DFT results

Formula; Symmetry; Method; Remark; E_f [eV per atom]
AgAl2In3Se8; P-4, tetragonal; rVV10; doubtful: it includes the strain energy of another functional's geometry; -0.6
LaY2Mn4Sn4; Immm; PBEsol; -; -0.3
Mo2RhTi2; I4/mmm, tetragonal; r2SCAN+SOC; doubtful: it includes the strain energy of another functional's geometry; -0.5
Fe3Ga3HfIr2RhTi2; Cm, monoclinic; HSE06; -; -0.6
In5Pd6Zn; C2/m, monoclinic; PBEsol; doubtful: it relaxed to a cell whose proportions differ from the given one's by over 8%; -0.5
AlSiY; P-62m, hexagonal; PBEsol; -; -0.6
Ni2VP3; Pmc21; MACE-MPA-0 (machine-learned potential); -; -0.6
C6MoTi5; C2/m, monoclinic; PET-OMat-S (machine-learned potential); -; -0.8